First-principles data

crystal, space group, system, method, remark, result
4H-SiC, -, "Pd at the Si position (PdSi), 4H polytype, charge -1, spin 3/2, on the hexagonal site of Si, about C3v symmetry, nucleus: Pd with 4 C at 2.08 to 2.09 Å, part of the defect and with the most spin", PBEsol on HSE06 geometries, "transition-metal guests' couplings missed their lab check; the orbital term is left out, and may be large", Pd-105 anisotropic hf coupling b (A_parallel = a_iso + 2b) 0.42 MHz
amorphous In-Zn mixed oxide with a molar In-to-Zn ratio of 2:1, -, "In atom (bonded to 6 O at 2.13 to 2.35 Å) (the higher in coupling of 2 such), defect-free, quenched sample 3", r2SCAN, "such values missed their lab check, which had only other elements; a learned potential made the glass", ¹¹⁵In quadrupolar coupling constant C_Q -81 MHz; asymmetry η_Q of the quadrupole coupling tensor 0.86
MgZn7Se8, F-43m, "K on Zn's site, an ordered alloy, on the 4b site with 4 Se neighbours at a mean 2.47 Å", r2SCAN with HSE06 band edges, a further charge may be stable; this method missed its lab check, highest stable charge state 0.00 e; minimum stable charge q_min -1 e
amorphous Ga-Zn mixed oxide with a molar Ga-to-Zn ratio of 1:2, -, "Zn atom (bonded to 4 O; 3.46 Å from the defect) at interstitial H (charge +1; as a hydroxyl; nearest metals Zn at 2.3 Å, Zn at 2.4 Å, Ga at 2.5 Å, Zn at 2.5 Å and Zn at 2.5 Å)", LAK on r2SCAN geometries, such values missed their lab check; a learned potential made the glass, C_Q(⁶⁷Zn) 5.6 MHz
InP, "F-43m, No. 216", "struck In lattice atom, bonded to 4 P, 144-atom cell at 0 K, kicked along [0.27 -0.77 1], 48° from pointing at a bonded neighbour, on a line that passes 1.0 Å from the In atom 4.0 Å ahead, one trajectory after a recoil of 15.7 eV", r2SCAN molecular dynamics, -, PKA kinetic energy at t = 7.4 fs 15.18 eV; PKA kinetic energy at t = 11.87 fs 14.46 eV; PKA kinetic energy at t = 16.47 fs 13.59 eV; PKA kinetic energy at t = 23.66 fs 12.28 eV; PKA kinetic energy at t = 33.8 fs 10.76 eV; PKA kinetic energy at t = 50.74 fs 7.33 eV
vapor-phase ligand metathesis of RhF6 with SiCl4 giving RhClF5 and SiCl3F, -, -, PBE0-D3(BJ)//ωB97X-D3(BJ), not checked against measurements, "transition-state enthalpy (298 K, quartet, step 2 of 2) relative to infinitely separated reactants -33.3 kJ/mol"
ZnInGaO4, "R3m, No. 160", "interstitial Fe (Fe_i), ordered model, charge +3, 5 unpaired electrons, no free-carrier scattering, 1e20 defects/cm³", HSE06 (partly with r2SCAN force constants) + T-matrix and Boltzmann transport, "the same calculation in r2SCAN missed its lab check on dopants that give free carriers; the defect's scattering is probably a little low; leaves out scattering by the defect's spin or reorientation; the real, disordered material conducts heat much less well", mean phonon-defect scattering rate at 1.5 THz (force-constant perturbation only) 10 ns⁻¹
t-Hf0.75Zr0.25O2:Sc (P42/nmc) with 12.5% Sc on the cation sublattice and 3.12% charge-compensating V_O on the O sublattice, -, "stress-free, one quasi-random Hf21Zr7Sc4O62 cell", HSE06 on r2SCAN+rVV10 geometries, not checked against measurements, theoretical bandgap (counting any defect levels) 5.79 eV
β-Si3N4, "P6_3/m, No. 176", "Tc at the Si position (TcSi), charge +2, spin 1/2, about Cs symmetry, nucleus: N with 2 Si at 1.78 to 1.79 Å and 1 Tc at 1.83 Å, 1.83 Å from the atom with the most spin", DD-PBE0 on HSE06 geometries, -, ¹⁴N Fermi contact hyperfine constant -3.98 MHz; axial part b of the ¹⁴N hyperfine interaction (A∥ = a_iso + 2b) 2.28 MHz; e²Qq/h (¹⁴N) 0.90 MHz; net spin within the atom's Voronoi cell 0.008 electrons
monoclinic ZrO2, -, "Cl-F pair (Cl_O–F_i), charge +1, spin 1/2, on the O site with 3 Zr at a mean 2.09 Å, about C1 symmetry, nucleus: F with 3 Zr at 2.19 to 2.50 Å, 1 O at 2.40 Å and 1 Cl at 2.49 Å, part of the defect, 3.96 Å from the atom with the most spin", HSE06, this charge is never the stable one; in a test radical the isotropic part was over 25% off the all-electron value, ¹⁹F isotropic hyperfine interaction A_iso 6.90 MHz; anisotropic ¹⁹F hyperfine constant b (A∥ = a + 2b) 11.5 MHz
"rearranged form of amorphous HfO2 with F, then modified (O replaced by 2 F: 1.7 per nm²)", -, "recoil ejection of HfF from the surface, kick along the outward normal to the group HfF as a whole, which has 5 Hf-O and 2 Hf-F bonds to the surface and whose Hf lies 3.35 Å below the highest atom, 1.19 nm² cell at 0 K", RPBE on r2SCAN geometries, not checked against measurements; a learned potential made the glass, frozen-fragment dissociation energy for loss of neutral HfF 17.86 eV
α-Al2O3, "R-3c, No. 167", "Cl-N pair (ClO–NO), in its lowest form at each charge", DD-r2SCAN, not checked against measurements, "relaxation volume in charge state +2 with the Fermi level at the valence band maximum 14.2 Å³; ΔV_rel (q = +2, E_F = E_C) 30.3 Å³; dE_f/dε_∥ ((001) biaxial strain, tension positive, charge state +2, E_F = E_VBM) -260 meV/%; rate of change of the formation energy with uniaxial-stress tensile strain along [100], q = +2, Fermi energy at the valence band edge, lowest value over orientations -120 meV/%; max ∂E_form/∂ε for [100] uniaxial stress, tension positive, maximum taken over orientations, charge state q = +2, ε_F = VBM -58 meV/%"